First-principles data

compound & space group & system & theory & remark & result \\
\hline
reaction Rh(CH2CHCH2)(CO)2* → Rh(CH2CCH2)(CO)2* + H* on Si-terminated MnP-type RhSi(011) (axes b < a < c) precovered with 3.8 CH2CHCH2 per nm² & - & periodic surface cell of 1.58 square nanometres & harmonic transition-state theory on r²SCAN+rVV10//rev-vdW-DF2 & the same calculation in rev-vdW-DF2 missed its lab check on clean surfaces' barriers; the layer has a lower arrangement that the search missed; the surface itself rearranges; the barrier may be too low, as DFT didn't follow the whole path; may be too fast, as any rise to the separated fragments isn't counted & log10 of the rate constant of the forward reaction in s⁻¹ at 200 °C -2.0; log10 of the rate constant of the forward reaction in s⁻¹ at 300 °C 0.8; log10 of the rate constant of the forward reaction in s⁻¹ at 400 °C 2.8 \\
amorphous Ga-Zn oxide (Ga:Zn = 2:1) & - & Ga atom (neighbours O at 1.84, 1.85, 1.86, 1.99 and 2.16 Å; nearest metal Zn at 2.98 Å; 4.64 Å from the defect) at an O vacancy (charge +1; the missing O was bonded to 3 Ga; nearest metals Ga at 1.6 Å, Ga at 2.1 Å, Ga at 2.2 Å, Ga at 3.1 Å and Zn at 3.3 Å) & r²SCAN & not checked against measurements; a learned potential made the glass; this method's Ga and In couplings were 30 to 70% too small in two measured radicals; the isotropic part lacks core polarization; this form is never the stable one in HSE06 & isotropic ⁶⁹Ga hyperfine interaction A$_{iso}$ 33.5 MHz; ⁶⁹Ga principal HFCC (smallest in magnitude) 31.1 MHz; ⁶⁹Ga HFC tensor principal value of intermediate magnitude 31.6 MHz; largest-magnitude ⁶⁹Ga A-tensor principal component 37.7 MHz \\
amorphous oxide of In and Ga in the atomic ratio 1:1 & - & In atom (bonded to 5 O and 1 H; to 6 O without the defect; 2.24 Å from the defect) at an O vacancy holding one H (charge -1; as H on metal; the missing O was bonded to 2 In and 1 Ga; nearest metals Ga at 1.9 Å, In at 2.3 Å, In at 2.5 Å, In at 3.6 Å and Ga at 3.7 Å) & HSE06 on r²SCAN geometries & such values missed their lab check, which had only other elements; a learned potential made the glass; it may ionize in a larger cell; metals trap two of the electrons, and in HSE06 such forms are almost never as stable as charge +1 & QCC C_Q for In-115 -375 MHz \\
Ti on Mo's site in free-standing monolayer MoS2 (2H) under 4% biaxial tension & - & - & dielectric-dependent range-separated hybrid r²SCAN & such values missed their lab check & acceptor ionization energy (0/-) 0.88 eV; (0/-) acceptor level below the conduction band 0.87 eV; position of the 0/-1 defect transition level relative to E$_{vac}$ -5.48 eV; (-/2-) double acceptor level above the valence band 1.83 eV; (-/2-) double acceptor level below the conduction band -0.07 eV; position of the -1/-2 defect transition level relative to E$_{vac}$ -4.53 eV \\
N vacancy with added 2 H near the interface of pseudomorphic Al0.25Ga0.75N on GaN(0001) & - & distance from interface 1 1.6 Å, within GaN, (0001) Ga-face in contact with Al$_{0.25}$Ga$_{0.75}$N & TASK & one site in one model; a metastable level in HSE06; the passivant doesn't stay bonded at the defect; its depth differs with its charge; the same calculation in HSE06 missed its lab check & +3/+2 CTL relative to the GaN VBM 1.87 eV \\
diamond-cubic Ge & - & boron–lithium defect pair (B$_{\mathrm{Ge}}$–Li$_{\mathrm{i}}$), at the measured lattice, charge 0, C3v symmetry, local vibrational mode: the 3rd highest of 4, 2-fold degenerate & r²SCAN & may depend on the cell's size and k-points & fractional contribution of the defect's lithium atom to the kinetic energy of the mode 0.86; maximum kinetic energy distribution (KED) fraction among the 3 germanium atoms 2.53 Å from the defect's lithium 0.03; 2nd highest kinetic energy distribution (KED) fraction among the 3 germanium atoms 2.53 Å from the defect's lithium 0.03; 3rd largest fractional contribution to the mode kinetic energy among the 3 Ge neighbors 2.53 Å away from the Li of the defect 0.03 \\
pristine (10$\bar{1}$0)-oriented slab of wurtzite-phase ZnO & - & O atom (bonded to H and C; donating an H bond to O) of intact adsorbed HCOOH, surface coverage 0.75 nm⁻² & r²SCAN ΔSCF on r²SCAN+rVV10 geometries & not checked against measurements; at best metastable, as a reacted form is lower & O 1s core-level shift with respect to the O atom bound to H and C in gaseous HCOOH -2.82 eV; ΔE$_{IS}$(O 1s) relative to O bonded to H and C in gaseous HCOOH -0.55 eV; final-state screening contribution to the O 1s XPS shift with respect to O bonded to H and C in gas-phase HCOOH -2.27 eV \\
GaN(0001):OH/H$_2$O (3:1 over the surface Ga atoms) & - & reaction O-H* + Si2Cl6 → O-Si(SiCl3)Cl2* + HCl (first ligand exchange; SiCl3 = trichlorosilyl), 1.05 nm² simulation cell & transition-state theory on r²SCAN+rVV10 & this method missed its lab check on barriers; the polar slab has an unscreened field & log10 of the rate in s⁻¹ per unoccupied site for gas-phase reactant at 1 Torr crossing the barrier at 100 °C -2.1; log10 of the rate in s⁻¹ per unoccupied site for gas-phase reactant at 1 Torr crossing the barrier at 200 °C -1.8; log10 of the rate in s⁻¹ per unoccupied site for gas-phase reactant at 1 Torr crossing the barrier at 300 °C -1.5; log10 of the rate in s⁻¹ per unoccupied site for gas-phase reactant at 1 Torr crossing the barrier at 400 °C -1.3 \\
Si–N bond rupture upon HF attack on the silicon nitride model compound Si(NH$_2$)$_2$(OH)-NHSiH$_3$ in aqueous media & - & 6 additional explicit water molecules, 1 M etchant, associative mechanism & ωB97M-V/SMD//B3LYP-D4 & this method missed its lab check & electronic energy of INT3 (adduct) relative to the separated reactants -137.5 kJ mol⁻¹; electronic energy of the fourth transition state relative to the separated reactants (Si-F forms) -102.8 kJ/mol; electronic energy ΔE of the fourth reaction intermediate (adduct) referenced to infinitely separated reactants -154.9 kJ mol⁻¹; TS5 (H transfer) ΔE$_{el}$ vs. infinitely separated reactants -111.9 kJ mol⁻¹; relative electronic energy of adduct IM5 (separated reactants as zero) -116.2 kJ mol⁻¹; electronic energy of the sixth transition state relative to the separated reactants (H transfer) -111.7 kJ/mol \\
monoclinic HfO2 & P21/c & In on Hf's site next to interstitial Li, charge +1, spin 1/2, about C1 symmetry, nucleus: In with 7 O at 2.11 to 2.46 Å and 1 Li at 2.36 Å, part of the defect, 4.44 Å from the atom with the most spin & HSE & the isotropic part lacks core polarization & smallest-magnitude principal value of the ¹¹⁵In hyperfine tensor -124 MHz; principal ¹¹⁵In hyperfine coupling constant of intermediate magnitude -142 MHz; largest-magnitude principal value of the ¹¹⁵In hyperfine tensor -144 MHz \\
bixbyite In$_2$O$_3$ & Ia$\bar{3}$ & aluminum–molybdenum defect pair (Al$_{\mathrm{In}}$–Mo$_{\mathrm{In}}$), lowest-energy configuration for each charge state & HSE & the supercell may bias an open shell's anisotropy; not checked against measurements & Fermi level above E$_V$ at which the stable charge state changes between +2 and +1, for a hydrostatic volume change of -1.5% 2.352 eV; Fermi level above E$_V$ at which the stable charge state changes between +2 and +1, for a hydrostatic volume change of +1.5% 2.466 eV; charge transition level ε(+2/+1) relative to the VBM at -2% biaxial strain in the (001) plane, most favorable defect orientation 2.325 eV; defect level E(+2/+1) − E$_v$ in the most stable orientation, uniaxially stressed along [110] to -1% strain 2.407 eV; defect level E(+2/+1) − E$_v$ in the most stable orientation, uniaxially stressed along [110] to +1% strain 2.430 eV \\
O vacancy near the interface of SiO$_2$ on Si$_{0.5}$Ge$_{0.5}$(001) strained to Si & - & 2.0 Å into the amorphous SiO2 from interface 1, total charge 0, reaction: Si-Si + HF → Si-F + H-Si & RPBE & one path at one site in one model; an end point may not be fully relaxed; more than one step, with one saddle converged; not checked against measurements & E$_{TS}$ − E$_{IS}$ 1.13 eV \\